Calculated properties

- ScSbS3 (Pnma), temperature: 300: r2SCAN+rVV10 LTC in the direction of easiest heat flow at 300 K from the phonon Boltzmann equation at the r2SCAN level 5.41 W/m-K, r2SCAN-BTE orientationally averaged lattice thermal conductivity at 300 K in the isotopically pure limit 2.72 W/m-K, relative weight of four-phonon processes in the scattering of heat-conducting phonons at 300 K (r2SCAN Boltzmann transport) 10.7 %, MFP below which phonons contribute 50% of κ_lat at 300 K (r²SCAN, BTE) 13.6 nm, a-axis lattice thermal conductivity at 300 K (r2SCAN, phonon BTE) 1.55 W/m-K, lattice thermal cond. κ_latt ∥ b (T = 300 K, r2SCAN, Boltzmann eq.) 5.41 W/m-K
- thorium germanate (No. 141), temperature: 300, mass of: Th, mass: 73.0: Boltzmann equation in r2SCAN, with Th's mass set to 73 wave-like tunneling fraction of the lattice thermal conductivity at 300 K from the Boltzmann transport equation in r2SCAN with the mass of one element altered 3.00 %, relative weight of four-phonon processes in the scattering of heat-conducting phonons at 300 K after changing the mass of one atomic species (r2SCAN Boltzmann transport) 5.0 %, phonon mean free path at 50% cumulative lattice thermal conductivity at 300 K (BTE, r2SCAN, one element's mass changed) 41.9 nm, a-axis lattice thermal conductivity κ_lat at 300 K with mass substitution on one element (r2SCAN, phonon BTE) 13.77 W/m-K, b-direction κph at 300 K from the Peierls–Boltzmann equation at the r²SCAN level, with one element assigned a different atomic mass 13.77 W/m-K, c-axis lattice thermal conductivity at 300 K from the Boltzmann transport equation in r2SCAN with the atomic mass of one element altered 18.75 W/m-K
- TlPr3O6 (No. 36): HSE06 (remark: 4f levels left out) calculated bandgap 3.05 eV
- NaPt5Be4 (No. 123): r²SCAN ρ 13.60 g/cm^3, decomposition energy ΔEd (compound minus competing phases) 1 meV atom⁻¹, crystal binding energy relative to isolated atoms 5.15 eV per atom, electronic density of states at the Fermi level N(EF) 0.21 per eV per atom
- CuAl5Te8 (No. 111): Boltzmann equation in r2SCAN+rVV10 coherence fraction κC/(κP + κC) at 300 K from r2SCAN BTE calculations 1.61 %, κph anisotropy ratio (max/min, 300 K, r2SCAN-BTE) 1.44, lattice thermal conductivity along the least conductive direction at 300 K (BTE, r2SCAN) 4.06 W/m-K, mean phonon Γ/ω at 300 K (r2SCAN BTE) 1.00 %, r2SCAN BTE lattice thermal conductivity at 300 K, averaged over x, y and z 5.26 W/m-K
- Mg3ZnS4 (No. 31): r²SCAN calculated bandgap 3.77 eV
- Th2Se5 (Pbcn): strained cells' stresses (r2SCAN+rVV10) longitudinal modulus used as AMSET input 150 GPa
- Mg6Al7 (No. 166), (10-17) face: r²SCAN surface energy per unit area 0.82 J/m2
- strontium orthogermanate (No. 14), (011) face: r²SCAN surface energy per unit area 0.91 J/m2
- Mg3Zr5 (No. 166), spin-unpolarized: r²SCAN formation enthalpy 0.10 eV per atom
- NaC10NF14 (No. 2), (010) face: r²SCAN VBM depth below vacuum 6.49 eV
- Pr9Ga4 (I4/m): r²SCAN cell volume per atom 29.9 Å^3/atom
- CaHf(BO3)2 (No. 148): r2SCAN with independent particles and HSE06's gap, at 589 nm birefringence at 589 nm (if below the direct band gap) 0.068, sub-direct-gap refractive index n(589 nm) 1.77
- Ca3N (No. 164), wavelength: 1064, thickness: 10: PBEsol, from the optical spectrum intraband plasma energy ħω_p 2.47 eV
- GaSiO3 (P-31m), temperature: 300, grain: 20: Boltzmann equation in PET-MAD, on a structure that the potential relaxed and DFT didn't isotropic average of the lattice thermal conductivity κl at 300 K from MLP-based BTE calculations 26.41 W/m-K, highest principal lattice thermal conductivity at 300 K from the Peierls–Boltzmann equation with a machine-learned force field 27.20 W/m-K, lattice thermal conductivity along the least conductive direction at 300 K (BTE, machine-learned potential) 26.01 W/m-K, lattice thermal conductivity anisotropy ratio κ_max/κ_min at 300 K (BTE, machine-learned potential) 1.05, average isotopically pure lattice thermal conductivity at 300 K (BTE, machine-learning potential) 26.74 W/m-K, average phonon linewidth-to-frequency ratio at 300 K from the Boltzmann transport equation with a machine-learned interatomic potential 1.20 %
- Ti3Nb2Mo (No. 11): r²SCAN cell volume per atom 17.0 Å^3/atom
- GdZnSi3 (No. 65), (151) face: r2SCAN+rVV10 (remark: perhaps lowered by a distortion) surface energy per unit area 0.74 J/m2
- A-site-ordered perovskite LaCu3Cr4O12: r2SCAN+U calculated energy of the absorption threshold above the fundamental gap 0.15 eV, birefringence Δn at 589 nm 0.000, RI at 589 nm 2.32
- ZnAl4As4Se (R3m): HSE06, on the structure from r2SCAN+rVV10 ion-clamped dielectric constant from the HSE06 hybrid functional 7.73
- Ti4C3N (R-3m): anisotropic Eliashberg theory in r2SCAN Tc (anisotropic Eliashberg, r2SCAN, any SOC correction included) 0.0 K
- BiScSe3 (Pnma): r2SCAN+rVV10 compression modulus 40 GPa
- Na2MgHf(PO4)2(SO4) (No. 9), (100) face: r²SCAN (remark: perhaps lowered by a distortion) surface energy per unit area 0.86 J/m2
- Nd3Ga3Al2SnO14 (P321), (21-31) surface: r²SCAN surface energy per unit area 1.39 J/m2
- face-centered cubic gold: r²SCAN transport spin polarization (negative if minority spins dominate) 0.00 %, lowest Drude plasma frequency in any crystal direction 9.15 eV, maximum directional plasma frequency ωp,max 9.15 eV, ρλ product 8.5 10⁻¹⁶ Ω m², ρ × λ (best axis) 8.5 10⁻¹⁶ Ω m², ρλ figure of merit along the least favorable axis 8.5 10⁻¹⁶ Ω m²